DFT results

With HSE06, we obtain for OsBa3O7 (P4/mbm, no. 127) a computed bandgap of 1.10 eV. With HSE06, we obtain for Ba(BF4)F (Pmn21) a computed bandgap of 10.01 eV. Calculations on Al4Pt3IrCa2 (P-4m2, no. 115) with r2SCAN yield a computed bandgap of 0.00 eV. With HSE06, we obtain for NpY2K2S6 (C2/m, no. 12) a computed bandgap of 3.05 eV. Calculations on Ni4Mg2Si3 (Cmce, no. 64) with HSE06 yield a computed bandgap of 0.00 eV. With r2SCAN, we obtain for CrYbSb3 (Pbcm, no. 57) a computed bandgap of 0.00 eV. With HSE06, we obtain for Sr3Mn2NbO9 (P-3m1) a computed bandgap of 1.65 eV. Calculations on AlZnRhHf (F-43m, no. 216) with HSE06 yield a computed bandgap of 0.00 eV. With HSE06, we obtain for AlCd2NaS4 (I-42m, no. 121) a computed bandgap of 3.06 eV. Calculations on K2AgAuTe2 (P-6m2) with HSE06 yield a computed bandgap of 0.18 eV. Calculations on MnMg2SbO6 (P21/m, no. 11) with HSE06 yield a computed bandgap of 2.51 eV. Calculations on Cs2PbV2O7 (R-3m) with r2SCAN yield a computed bandgap of 3.48 eV. With r2SCAN, we obtain for Zn3Au3Y (R-3, no. 148) a computed bandgap of 0.00 eV. With GW (G₀W₀@r2SCAN), we obtain for 6H-CdI2 (P3m1, no. 156) a computed bandgap of 3.74 eV. When CdI2 (phase not stated) is measured, the band gap is 3.5 eV. Calculations on C16H14O2 (P21212, no. 18) with r2SCAN+rVV10 yield a computed bandgap of 3.16 eV. Calculations on Am3SbTe2 (Immm) with r2SCAN+rVV10 yield a computed bandgap of 0.00 eV. Calculations on Sr2SnS5 (P21212) with HSE06 yield a computed bandgap of 1.95 eV. When Sr2SnS5 (monoclinic) is measured, the band gap is 2.38 eV. Calculations on ordered Sr0.75Ca0.25SnO3 (Pm, no. 6) with HSE06 yield a computed bandgap of 3.68 eV. With r2SCAN+rVV10, we obtain for BeHg3Te4 (I-42m, no. 121) a computed bandgap of 0.45 eV. Calculations on BiCu2Pd5Sr2 (P4/mbm, no. 127) with r2SCAN yield a computed bandgap of 0.00 eV. Calculations on KRbSe5 (Cm, no. 8) with r2SCAN+rVV10 yield a computed bandgap of 1.00 eV. Calculations on FeTeO3F (P21/c, no. 14) with HSE06 yield a computed bandgap of 3.63 eV. Calculations on AlSr2Ge3 (Pnma, no. 62) with r2SCAN yield a computed bandgap of 0.00 eV. Calculations on RuGa2Sr6O12 (C2/m, no. 12) with HSE06 yield a computed bandgap of 0.86 eV. With r2SCAN, we obtain for ordered Ta0.5Nb0.5Ru (P4/mmm, no. 123) a computed bandgap of 0.00 eV. With HSE06, we obtain for HoSeF (Pnma) (remark: 4f levels left out) a computed bandgap of 2.88 eV. With HSE06, we obtain for Rb2MnHCl6 (I4/mmm) a computed bandgap of 2.43 eV. With r2SCAN, we obtain for Rh5Th2Ge2 (P4/mmm, no. 123) a computed bandgap of 0.00 eV. Calculations on Li2CrVP4O14 (P1, no. 1) with HSE06 yield a computed bandgap of 3.42 eV. With HSE06, we obtain for Cu2BaS2 (P-3m1, no. 164) a computed bandgap of 1.85 eV. As measured, Cu2BaS2 (α, Pnma) has a band gap of 2.3 eV. With HSE06, we obtain for WYB4 (Pbam, no. 55) a computed bandgap of 0.42 eV. Calculations on MnCuP2S6 (C2, no. 5) with HSE06 yield a computed bandgap of 1.04 eV.